Calculations on C substituting for Si paired with O substituting for N in β-Si3N4 (charge -2, spin 1/2, on the N site with 3 Si at a mean 1.74 Å, about C1 symmetry, nucleus: N with 1 C at 1.46 Å and 2 Si at 1.74 Å, 1.46 Å from the atom with the most spin) with DD-PBE0 on HSE06 geometries yield a ¹⁴N isotropic hyperfine coupling constant of -2.83 MHz, an axial part b of the ¹⁴N hyperfine interaction (A∥ = a_iso + 2b) of 3.84 MHz, a ¹⁴N nuclear quadrupole coupling constant of -3.09 MHz and a N↑ − N↓ in the atom's Voronoi cell of 0.076 electrons.

With PBEsol on HSE06 geometries, we obtain for P substituting for N in GaN (charge +1, spin 1/2, about C1 symmetry, nucleus: N with 4 Ga at 1.92 to 1.97 Å, 3.22 Å from the atom with the most spin) a ¹⁴N isotropic hyperfine coupling constant of 3.28 MHz, an axial part b of the ¹⁴N hyperfine interaction (A∥ = a_iso + 2b) of 3.61 MHz, a ¹⁴N nuclear quadrupole coupling constant of -0.28 MHz and a N↑ − N↓ in the atom's Voronoi cell of 0.069 electrons.

Calculations on Si on N's site in wurtzite AlN (space group P63mc) (charge +1, spin 1, about Cs symmetry, nucleus: N with 4 Al at 1.87 to 1.91 Å, 3.14 Å from the atom with the most spin, mean of 2 alike) with PBEsol on HSE06 geometries yield a ¹⁴N isotropic hyperfine coupling constant of 5.12 MHz, an axial part b of the ¹⁴N hyperfine interaction (A∥ = a_iso + 2b) of 2.09 MHz, a ¹⁴N nuclear quadrupole coupling constant of 0.23 MHz and a N↑ − N↓ in the atom's Voronoi cell of 0.080 electrons.